Calculated properties

1. Ta2MnIr2NiZn2 [P-4m2]: LDA computed VBM–CBM gap 0.00 eV
2. Ru6Cu2IrCo6 [Cm], +1.6% uniaxial strain parallel to [001]: HSE06 (remark: not the ground state) computed VBM–CBM gap 0.00 eV
3. ZrAg5 [P4/mmm]: HSE06 computed VBM–CBM gap 0.00 eV
4. La4FeAg2 [C2/m], at a pressure of 6 GPa: HSEsol+SOC computed VBM–CBM gap 0.00 eV
5. Al6AsP5 [Cm], +2% uniaxial strain parallel to [001]: HSE06@PBE computed VBM–CBM gap 2.15 eV
6. NbMoAl6 [P4/mmm], -1.5% uniaxial strain parallel to [001]: HSE06 computed VBM–CBM gap 0.00 eV
7. ZrPt2S3Se3 [P3m1]: rVV10 (remark: doubtful: the gap is so narrow that the bands may be crossed or inverted) computed VBM–CBM gap 0.06 eV
8. LaCoAlGa [Cmc21], lattice fixed to that of YCoAlGa: HSE06 computed VBM–CBM gap 0.00 eV
9. SbGa3Se4Te2 [Cm], +1.6% uniaxial strain parallel to [100]: GLLB-SC computed VBM–CBM gap 1.60 eV
10. Ba3Cu4Sb4 [C2/m], at a pressure of 2 GPa: BEEF-vdW computed VBM–CBM gap 0.00 eV
11. W2Ru [I4/mmm]: HSE06 computed VBM–CBM gap 0.00 eV
12. Cu2CoSn [R3m], at a pressure of 2.5 GPa: HSE06 computed VBM–CBM gap 0.00 eV